Calculated properties

DFT (r2SCAN) run on Ba2CuP2O8, slab cut parallel to the (001) plane, around 13 angstroms thick, outermost oxygen swapped out for selenium finished: magnetic moment = 0.08 Bohr magnetons per atom
DFT (r2SCAN) run on Cd8S7Se in Pmm2, neutral Cd interstitial, 32-atom cell, from the pure elements finished: formation enthalpy = 2.85 eV
SevenNet-0 (machine-learned potential) run on LuScNiGa in I4/mmm finished: Hill-averaged shear modulus G_H = 19.30 GPa, Young's modulus (Voigt–Reuss–Hill average) = 53.47 GPa, highest phonon frequency at q = 0 for the cell used in the calculation = 180.3 cm^-1, enthalpy of mixing ΔH_mix from the P4/mmm end members Sc2NiGa and Lu2NiGa = 4.393 meV/atom, ν_VRH = 0.385, v_L (polycrystal) = 3.629 km/s
DFT (PBEsol) run on BaNiGe, slab cut parallel to the (001) plane, slab thickness of about 8 Å, indexed in the ordered cell, Ge atoms nearest the surface replaced with Sn finished: density of electronic states g(E) within roughly 0.2 eV on either side of the Fermi level = 0.945 states/eV per atom
DFT (PBEsol) run on LuSb2O4Cl in P4/mmm, neutral V_Cl defect, 32 atoms/cell (remark: doubtful) finished: net μ_spin per cell = 0.096 μ_B, largest on-site spin moment = 0.002 μ_B
r2SCAN+D4 run on AlB7N4P4 in Cm, nanosheet, 1-layer slab (remark: doubtful: it includes the strain energy of another functional's geometry) finished: formation energy per atom = -0.42 eV/atom
BEEF-vdW run on ScAlGe in P4/nmm, (100) surface plane, thickness t = 3.9 Å finished: WF = 4.13 eV
PET-MAD-S 1.6 (machine-learned potential) run on Mg2Au4AgZn in P4/mmm, neutral N_i defect, 32-atom supercell, referenced to the pure elements finished: formation enthalpy = 1.84 eV
DFT (r2SCAN) run on KMgH9C2O10 in P-1, neutral O vacancy (site 4 of 5), 46-atom cell, from the pure elements (remark: doubtful: it includes the strain energy of another functional's geometry) finished: formation enthalpy = 4.66 eV
hybrid DFT (HSE06) run on FeCo5 in P-3m1, (10-10) surface, 13.6 Å film finished: calculated energy band gap = 0.00 eV
DFT (r2SCAN) run on ZnSnPAs in I212121, Pb_Sn defect, 25% Pb doping finished: calculated widest DOS gap near the Fermi level E_F = 0.307 eV, calculated HOMO-LUMO energy gap ΔE_HL = 0.307 eV
DFT (PBEsol) run on Ca2AuBi in Fm-3m, (110) surface, 5.3 Å film finished: surface energy γ = 0.59 J/m^2
N12 run on Ca2ZnNAs in P21/m, (010) surface plane, thickness t = 5.7 Å finished: electron affinity = 2.61 eV
DFT (PBEsol) run on Cu2SnSiF12 in P-1 (remark: doubtful) finished: largest on-site spin moment = 0.749 μ_B, enthalpy of mixing ΔH_mix from the P-1 end members CuSiF6 and CuSnF6 = 12.04 meV/atom
WC run on Mg2InBi in P4/mmm finished: density of electronic states g(E) within roughly 0.4 eV on either side of the Fermi level = 0.384 states/eV per atom
DFT (r2SCAN) run on monoclinic K₃Sb₂ in C2/c, monoclinic, Rb on the K site (14-fold site), 1 in every 18 substituted finished: a-axis lattice constant = 9.291 Å, b = 9.527 Å, c = 9.303 Å, mean distance between the dopant and its 14 nearest neighbours = 4.024 Å, relative change in volume per atom = 0.659 %